Simulation summary

Crystal; Case; Functional; Remark; O–O bond length [Å]; Highest local vibrational mode frequency of the defect (harmonic, frozen host) [cm⁻¹]; Mean Bader charge on those oxygen atoms [e]
interstitial O2 in low-density a-InGaZnO4 (5.53 g/cm³); charge -1, as a superoxide ion, with O bonded to In at 2.41 Å, and O bonded to Zn at 2.03 Å, Zn at 2.20 Å; r2SCAN; a learned potential made the glass; 1.326; 1176; -0.39
interstitial O in amorphous In-Ga-O with an In/Ga atomic ratio of 3/1; charge 0, as a peroxide ion, with O bonded to In at 2.20 Å, In at 2.24 Å, and O bonded to Ga at 1.89 Å, In at 2.14 Å; r2SCAN; a learned potential made the glass; 1.457; 940; -0.70
molecular O2 at an interstitial site in a-In-Zn-O (In:Zn atomic ratio 5:1); charge 0, as a triplet O2 molecule, with O bonded to In at 2.37 Å, In at 2.44 Å, and O bonded to no metal; r2SCAN; a learned potential made the glass; 1.227; 1403; -0.11
(O2)_i in a-In2O3; charge 0, as a triplet O2 molecule, with O bonded to no metal, and O bonded to In at 2.54 Å; r2SCAN; a learned potential made the glass; 1.216; 1484; -0.09
+2 charge state of the peroxide created when holes self-trap in amorphous 3:1:1 In-Ga-Zn oxide; charge +2, as a peroxide ion, with O bonded to Zn at 2.02 Å, In at 2.24 Å, and O bonded to Zn at 2.08 Å, Zn at 2.08 Å, In at 2.18 Å; r2SCAN; "a learned potential made the glass; the holes would rather be in the valence band"; 1.489; 856; -0.70
interstitial O in amorphous In-Ga-Zn oxide (In:Ga:Zn = 3:1:2); charge 0, as a peroxide ion, with O bonded to Ga at 1.95 Å, Zn at 2.38 Å, and O bonded to Zn at 1.98 Å, In at 2.40 Å, In at 2.50 Å; r2SCAN; a learned potential made the glass; 1.512; 834; -0.74
(O2)_i in amorphous In–Ga–Zn–O (In:Ga:Zn = 2:1:1); charge -1, as a superoxide ion, with O bonded to In at 2.34 Å, In at 2.56 Å, and O bonded to In at 2.23 Å; r2SCAN; a learned potential made the glass; 1.333; 1110; -0.41
(O2)_i in amorphous In–Ga–Zn–O (In:Ga:Zn = 3:2:1); charge -2, as a peroxide ion, with O bonded to Zn at 2.18 Å, In at 2.25 Å, In at 2.28 Å, and O bonded to Ga at 1.97 Å, Ga at 2.31 Å; r2SCAN; a learned potential made the glass; 1.471; 896; -0.72
peroxide defect (q = +2) formed by hole self-trapping in amorphous In-Zn oxide with In:Zn = 1:2; charge +2, as a peroxide ion, with O bonded to Zn at 2.06 Å, In at 2.21 Å, In at 2.49 Å, and O bonded to Zn at 1.99 Å, In at 2.16 Å; r2SCAN; "a learned potential made the glass; the holes would rather be in the valence band"; 1.522; 815; -0.73
interstitial O in amorphous In-Ga oxide (In:Ga = 1:5); charge 0, as a peroxide ion, with O bonded to Ga at 1.88 Å, Ga at 1.96 Å, and O bonded to Ga at 1.87 Å; r2SCAN; a learned potential made the glass; 1.478; 888; -0.70
molecular O2 at an interstitial site in a-In-Zn-O (In:Zn atomic ratio 1:1); charge -2, as a peroxide ion, with O bonded to Zn at 2.19 Å, Zn at 2.27 Å, Zn at 2.29 Å, and O bonded to In at 2.22 Å, In at 2.22 Å, In at 2.35 Å; r2SCAN; a learned potential made the glass; 1.490; 828; -0.72
+2 charge state of the peroxide created when holes self-trap in amorphous 2:1:3 In-Ga-Zn oxide; charge +2, as a peroxide ion, with O bonded to Zn at 2.04 Å, Zn at 2.09 Å, Ga at 2.18 Å, and O bonded to Zn at 1.94 Å, Zn at 1.98 Å; r2SCAN; "a learned potential made the glass; the holes would rather be in the valence band"; 1.502; 814; -0.70
interstitial O in a non-crystalline In-Ga-Zn mixed oxide (In:Ga:Zn = 2:1:2 by moles of metal); charge 0, as a peroxide ion, with O bonded to Ga at 2.12 Å, In at 2.23 Å, and O bonded to Ga at 1.94 Å, Zn at 1.97 Å; r2SCAN; a learned potential made the glass; 1.496; 852; -0.73
peroxide defect (q = +2) formed by hole self-trapping in amorphous Ga-Zn oxide with Ga:Zn = 5:1; charge +2, as a peroxide ion, with O bonded to Ga at 1.97 Å, Zn at 2.05 Å, Zn at 2.09 Å, and O bonded to Ga at 1.98 Å, Zn at 2.12 Å; r2SCAN; "a learned potential made the glass; the holes would rather be in the valence band"; 1.538; 792; -0.73
(O2)_i in amorphous In–Ga–Zn–O (In:Ga:Zn = 1:3:2); charge 0, O2 molecule with spin multiplicity 3, neither oxygen atom bound to a metal; r2SCAN; a learned potential made the glass; 1.204; 1592; -0.04
molecular O2 at an interstitial site in a-In-Ga-O (In:Ga atomic ratio 1:2); charge -1, as a superoxide ion, with O bonded to In at 2.49 Å, and O bonded to Ga at 2.02 Å; r2SCAN; a learned potential made the glass; 1.317; 1195; -0.39
(O2)_i in amorphous In–Ga–Zn–O (In:Ga:Zn = 1:4:1); charge -1, as a superoxide ion, with O bonded to In at 2.30 Å, and O bonded to Zn at 2.14 Å, Zn at 2.18 Å; r2SCAN; a learned potential made the glass; 1.322; 1174; -0.38
interstitial O in a non-crystalline In-Ga-Zn mixed oxide (In:Ga:Zn = 5:1:6 by moles of metal); charge 0, as a peroxide ion, with O bonded to Ga at 1.88 Å, Zn at 1.98 Å, and O bonded to Zn at 1.98 Å, Zn at 2.01 Å; r2SCAN; a learned potential made the glass; 1.501; 845; -0.71
molecular O2 at an interstitial site in a-In-Ga-O (In:Ga atomic ratio 2:1); charge -1, as a superoxide ion, with O bonded to Ga at 2.14 Å, In at 2.48 Å, and O bonded to In at 2.31 Å, In at 2.38 Å; r2SCAN; a learned potential made the glass; 1.315; 1194; -0.40
+2 charge state of the peroxide created when holes self-trap in amorphous 1:1:2 In-Ga-Zn oxide; charge +2, as a peroxide ion, with O bonded to In at 2.11 Å, and O bonded to Ga at 1.94 Å, Zn at 2.05 Å, Zn at 2.21 Å; r2SCAN; "a learned potential made the glass; the holes would rather be in the valence band"; 1.503; 840; -0.70
(O2)_i in amorphous In–Ga–Zn–O (In:Ga:Zn = 2:3:1); charge -1, as a superoxide ion, with O bonded to Ga at 2.14 Å, In at 2.53 Å, In at 2.55 Å, and O bonded to In at 2.35 Å, In at 2.62 Å; r2SCAN; a learned potential made the glass; 1.345; 1092; -0.45